## Ba2NiLi3Si2 (space group P3m1)
PBEsol results
volume per atom: 21.7 Å³ per atom

## LaAu3Al2 (space group P6/mmm)
HSE12s results
volume per atom: 20.1 Å³ per atom

## PbBi2S4 (space group Cmcm)
PBEsol results
calculated lowest direct bandgap: 1.010 eV

## NaAu3ZrTe4 (space group P-42m)
Hartree-Fock results
remark: doubtful: it includes the strain energy of another functional's geometry
total energy with respect to the P-43m-ordered phase: 166.3 meV/atom

## Cu3Au-type Ni3Sn, -0.5% (001) biaxial strain
optB88-vdW results
Fermi velocity averaged over the Fermi surface: 1.412 10⁵ m/s

## RuNiPtAl (space group F-43m)
WC results
D(E) averaged from about 0.2 eV below to about 0.2 eV above EF: 1.450 states/eV per atom
Fermi velocity averaged over the Fermi surface: 1.623 10⁵ m/s

## TiV2Mo (space group Fm-3m)
HISS results
volume per atom: 14.4 Å³ per atom

## SmSnO (space group P4/nmm)
PBEsol results
remark: without LO-TO splitting
top zone-centre optical mode: 455 1/cm

## Sr2HfPtO6 (space group C2/m), at 10 GPa
PBEsol results
volume per atom: 12.2 Å³ per atom

## Hg7S3Te4 (space group R3m)
r2SCAN results
formation energy: -0.15 eV atom⁻¹

## Mg2ScBiO6 (space group R3)
HSE06 results
formation energy: -2.37 eV atom⁻¹

## Fe3B (space group I-42m), -3.6% (100) biaxial strain
HISS results
D(E) averaged from about 0.4 eV below to about 0.4 eV above EF: 0.254 states/eV per atom
spin polarisation near the Fermi level: -24.78 %
maximum local spin moment: 2.933 Bohr magnetons